DFT results

compound & system & theory & result \\
\hline
[RuF(OH)$_2$(H$_2$O)$_3$]+ in aqueous media & spin-1 octahedral complex & ωB97M-V/SMD//B3LYP-D4 with no outer waters & IAO-derived charge on the ruthenium atom 1.71 e; IAO atomic charge of the fluorine ligand -0.56 e; average OH ligand charge (IAO) -0.38 e; mean IAO fragment charge per aquo ligand 0.20 e; IAO charge on the most positive H 0.455 e; atomic spin population of ruthenium 1.57 \\
aqueous [Ru(C5H10NO2S)(H2O)3]²⁺ & octahedral, doublet, ligand bound by 1 amine N, 1 carboxyl O and 1 thioether S; ligand, in any protonation state: L-methioninate & ωB97M-V/SMD//B3LYP-D4 with no outer waters & IAO-derived charge on the ruthenium atom 1.16 e; intrinsic atomic orbital charge on the L-methioninate ligand 0.23 e; mean IAO fragment charge per aquo ligand 0.20 e; IAO charge on the most positive H 0.454 e; atomic spin population of ruthenium 0.93 \\